transition-state theory on PBEsol with r2SCAN+rVV10's prefactor run on a single C adatom on Mo(211) (remark: the same calculation in r2SCAN+rVV10 missed its lab check on barriers) finished: rate per path of hopping in the easiest direction (25 °C) = 4.6e-06 s⁻¹, rate per path of hopping in the easiest direction (100 °C) = 0.021 s⁻¹, rate per path of hopping in the easiest direction (250 °C) = 320 s⁻¹, rate per path of hopping in the easiest direction (400 °C) = 67000 s⁻¹
LAK on r2SCAN geometries run on amorphous Ga-Zn oxide (Ga:Zn = 2:1), Ga atom (bonded to 4 O; to 5 O without the defect; 2.88 Å from the defect) at an O vacancy (charge 0; the missing O was bonded to 3 Ga; nearest metals Ga at 1.3 Å, Ga at 1.8 Å, Ga at 2.9 Å, Zn at 3.4 Å and Ga at 3.5 Å) (remark: such values missed their lab check; a learned potential made the glass; includes a lasting rearrangement of the glass) finished: quadrupole coupling C_Q of ⁷¹Ga = 16.4 MHz
optB88-vdW//rev-vdW-DF2 run on decomposition of AlCl3* to AlCl2* + Cl* over Al/Co-terminated CoAl(110) in the presence of coadsorbed CO (6.6 nm⁻²), surface cell area 0.91 nm² (remark: the same calculation in rev-vdW-DF2 missed its lab check on clean surfaces' barriers; the saddle has no imaginary mode on a rigid slab; the layer rearranges into a higher form than its reference, and a lower one may exist) finished: energy of the transition state relative to the gas-phase reactant = -0.26 eV, energy of the transition state less that on the clean surface, both relative to the gas = 1.27 eV
one-shot HSE06 on r2SCAN+rVV10 orbitals and geometries run on vacuum-separated HfO2 (111) slab containing 10 cation planes and constructed from the non-centrosymmetric orthorhombic structure (space group Pca2_1), P ∥ c, OH⁻(ads) on the P+ face and H⁺(ads) on the P− face, 1 of each per 45 Å² cell (remark: not checked against measurements; sensitive to the arrangement of H; the k-mesh can miss a band edge) finished: ionisation energy (polarization's positive face) = 7.29 eV, ionisation energy (polarization's negative face) = 6.45 eV, electron affinity (polarization's positive face) = 1.91 eV, electron affinity (polarization's negative face) = 1.06 eV, theoretical band gap (counting any surface states) = 5.38 eV
PBEsol + Kubo-Greenwood run on Cu (copper) (Fm-3m, No. 225), random substitution of copper by cobalt, 2.9 per 100 host sites, ferromagnetic initial configuration, static lattice, directionally averaged (remark: functionals differ widely on it; a cell was relaxed with other moments than it ended with) finished: residual resistivity of one spin channel alone (spin parallel to the starting moments) = 3.1 μΩ cm, residual resistivity of one spin channel alone (spin antiparallel to the starting moments) = 50 μΩ cm
RPBE run on Ge (germanium) (Fd-3m, No. 227), ordered alloy with As substituting for 1 of 16 Ge atoms, Ge15As (F-43m), uncharged cell, stretched in the [111] direction with all other strains free to relax finished: true tensile stress (at 1% tensile strain) = 0.78 GPa, true tensile stress (at 2.5% tensile strain) = 2.06 GPa, true tensile stress (at 5% tensile strain) = 4.11 GPa, true tensile stress (at 7.5% tensile strain) = 5.85 GPa, true tensile stress (at 10% tensile strain) = 7.51 GPa, true tensile stress (at 12.5% tensile strain) = 8.61 GPa
HSE06 run on rhombohedral perovskite lanthanum aluminate, Sc atom occupying an Al lattice site (ScAl), overall spin moment 1 μB when the defect charge is +1, 0 μB when it is 0 (remark: such values missed their lab check) finished: effective phonon energy (charge +1, along the +1/0 configuration coordinate) = 27 meV, relaxation energy (charge 0, from the geometry of charge +1) = 1.17 eV, Huang Rhys factor (charge 0, from the geometry of charge +1) = 29, effective phonon energy (charge 0, along the +1/0 configuration coordinate) = 35 meV, emission width at 0 K (electron capture at charge +1) = 0.59 eV
r2SCAN+rVV10 run on SiMe3(NMe2) adsorbed on bare zinc-blende ZnS(110), non-dissociative adsorption, θ = 0.82 nm⁻² finished: deformation energy of the surface = 0.47 eV, deformation energy of the adsorbate = 0.22 eV, interaction energy of the deformed adsorbate and surface = -1.80 eV, nonlocal dispersion term of the adsorption energy = -0.46 eV
r2SCAN+rVV10 run on CH_Se substitutional complex in monolayer 1T-HfSe2 without substrate (remark: depends on the cell's size; a lower bound, as the guest's own compounds aren't counted; not checked against measurements) finished: formation energy when neutral (Hf-rich, with C from graphite and H from H2 gas) = 0.67 eV, formation energy when neutral (Se-rich, with C from graphite and H from H2 gas) = 2.87 eV
rev-vdW-DF2 run on clean 2×1-reconstructed Si0.25Ge0.75(001) surface, band of the symmetric C-H stretch of CH3 bonded to Si (one mode per cell) at the reacting site after the step SiH3CH3(g) → SiH2CH3* + H* (at the two atoms of one dimer (bare Si and bare Si)), cell area 2.5 nm² (remark: the product may have lower forms) finished: harmonic wavenumber = 2932 cm-1
HSE06 run on baddeleyite (zirconia), Ta–Hf complex (TaZr–HfZr), charge 0, spin 1/2, about C1 symmetry, nucleus: O with 3 Zr at 2.17 to 2.25 Å and 1 Ta at 2.23 Å, 2.23 Å from the atom with the most spin finished: isotropic ¹⁷O hyperfine coupling a = 2.57 MHz, axial ¹⁷O hyperfine coupling b (A∥ = a + 2b) = -1.68 MHz, quadrupole coupling eQVzz/h of ¹⁷O = -1.43 MHz, field-gradient asymmetry η = 0.28, net spin on the atom (in its Voronoi cell) = 0.026 electrons, net p spin on the atom (in its PAW sphere) = -0.001 electrons
HSE06-D3//r2SCAN+rVV10 run on ClF3 adsorbed on bare In0.5Ga0.5As(110), coverage 0.69 per nm², reacted: split into Cl (on As and In), F (on Ga), F (on In) and F (on Ga and In), 3 Cl-F bonds opened (remark: the same calculation in r2SCAN+rVV10 missed its lab check; the alloy is an ordered stand-in; other products may be lower) finished: reactive adsorption energy from the gas (negative if exothermic) = -8.75 eV